Computed values

HfZr4N5 in C2/m, on the lattice of HfTi4N5 by GGA-PBE -> N(E) within ~0.2 eV of EF 0.260 states/eV per atom
lepidocrocite (HFeO2) in Cmcm, at 10 GPa by WC (remark: not the ground state) -> N(E) within ~0.2 eV of EF 0.835 states/eV per atom, spin polarisation near the Fermi level -25.20 %, largest atomic spin magnetic moment 3.245 Bohr magnetons; vs observed: HFeO2 (goethite, Pnma) at ambient pressure: ordered moment = 3.8 μB (for Fe)